| Compound | Symmetry | Case | Method | Remark | Formation energy E$_{f}$ [eV] |
|---|---|---|---|---|---|
| Fe$_{8}$Co$_{7}$Ni | I4/mmm | neutral nickel on the cobalt site (site 3 of 4), 32-atom supercell, referenced to the pure elements | PBEsol | - | 0.27 |
| TaWMo5 | I4mm | neutral Ta-on-Mo antisite (site 5 of 5), 35-atom cell, from the pure elements | r2SCAN+SOC | doubtful: it includes the strain energy of another functional's geometry | -0.04 |
| Au7Ag2 | P-31m | neutral Ag vacancy, 27-atom cell, Au-rich | N12 | doubtful: it includes the strain energy of another functional's geometry | 0.93 |
| Nb$_{3}$CN$_{2}$ | Cmc2$_{1}$ | neutral niobium vacancy (next to 1 C and 5 N), 24-atom supercell, referenced to the pure elements | vdW-DF-cx | doubtful: it includes the strain energy of another functional's geometry | 3.54 |
| BaHAt | P4/nmm | neutral Ba interstitial, 24-atom cell, from the pure elements | MS1 | - | 4.13 |
| Y2AgGe2 | P4/mbm | neutral Ag-on-Y antisite, 30-atom cell, from the pure elements | HSE06 | doubtful: it includes the strain energy of another functional's geometry | 3.15 |
| ordered In$_{0.75}$Ga$_{0.25}$Te$_{0.75}$S$_{0.25}$ | Cm | neutral sulfur vacancy, 32-atom supercell, referenced to the pure elements | HSE06 | doubtful: it includes the strain energy of another functional's geometry | 2.05 |
| SrSc2FeO6 | R-3 | neutral Sc vacancy, 30-atom cell, from the pure elements | r²SCAN | doubtful | 7.07 |